Simulation summary

Compound  Symmetry  Theory  Formation energy [eV per atom]
Nb5Zr  Cmmm  r²SCAN  0.06